Calculations on an O vacancy near the interface of amorphous La2O3 on amorphous HfO2 (5.4 Å into the amorphous HfO2 from interface 1, at a site bonded to 3 Hf) with DFT-HSE06 (remark: one site in one model; a metastable level; the glass itself may hold the carrier; the carrier is trapped on other atoms nearby; this method missed its lab check; includes rebonding) yield an energy of the vertical -1 → 0 charge transition level measured from the valence band edge of amorphous La2O3 of 3.39 eV, a Franck-Condon relaxation energy in charge state 0 after the vertical transition from -1 of 1.08 eV and a 1D configuration coordinate offset ΔQ, charge states 0/-1 of 4.7 amu^½ Å.